Computed values

| Crystal | System | Functional | Remark | Result |
|---|---|---|---|---|
| bare Ru(0001) | N atom (bonded to 2 C and Ti) of intact adsorbed Ti(NMe2)4, coverage 0.99 per nm² | r2SCAN+rVV10 | - | shortest bond length N-C 1.44 Å; longest bond length N-C 1.45 Å; bond length N-Ti 1.98 Å; height above the adsorbate-free surface's top heavy atom 4.4 Å |
| OH-terminated m-HfO2(-111) (terminal OH: 2.3 nm⁻², bridging OH: 2.3 nm⁻²) | N atom (bonded to 2 C and Hf; accepting an H bond from O; one of 2 alike) of intact adsorbed HfCp(NMe2)3, coverage 0.76 × 10¹⁴ cm⁻² | r2SCAN+rVV10 | - | shortest bond length N-C 1.45 Å; longest bond length N-C 1.46 Å; bond length N-Hf 2.05 Å; hydrogen-bond length from H to its acceptor (accepted from O) 2.12 Å; height above the adsorbate-free surface's top heavy atom 2.2 Å |
| clean α-Al2O3(0001) | N atom (bonded to 2 C and Si) of intact adsorbed SiH(NMe2)3, coverage 0.73 × 10¹⁴ cm⁻² | r2SCAN+rVV10 | - | shortest bond length N-C 1.44 Å; longest bond length N-C 1.46 Å; bond length N-Si 1.70 Å; height above the adsorbate-free surface's top heavy atom 3.2 Å |
| bare (111)-oriented copper surface | N atom (bonded to 2 C, and to Cu of the surface) of intact adsorbed imidazole, coverage 1.14 × 10¹⁴ cm⁻² | r2SCAN+rVV10 | - | shortest bond length N-C 1.32 Å; longest bond length N-C 1.38 Å; bond length N-Cu (to the surface) 2.01 Å; height above the adsorbate-free surface's top heavy atom 2.2 Å |
| clean a-InGaZnO4 slab | N atom (bonded to 2 C and Hf, and to In of the surface) of intact adsorbed Hf(NMe2)4, coverage 0.86 × 10¹⁴ cm⁻² | r2SCAN+rVV10 | one small patch, and a learned potential made the glass; partly dissociated, with a bond stretched by over 18% | shortest bond length N-C 1.47 Å; longest bond length N-C 1.48 Å; bond length N-Hf 2.41 Å; bond length N-In (to the surface) 2.20 Å; height above the adsorbate-free surface's top heavy atom 0.7 Å |
| amorphous SiO2 with a surface OH density of 4.1 nm⁻² | N atom (in a molecule with no bond to the surface; bonded to 2 C; accepting an H bond from O) of intact adsorbed 1,2,4-triazole, coverage 0.69 × 10¹⁴ cm⁻² | r2SCAN+rVV10 | one small patch, and a learned potential made the glass; the surface is metastable, as it has a lower form | shortest bond length N-C 1.33 Å; longest bond length N-C 1.36 Å; hydrogen-bond length from H to its acceptor (accepted from O) 1.81 Å; height above the adsorbate-free surface's top heavy atom -0.3 Å |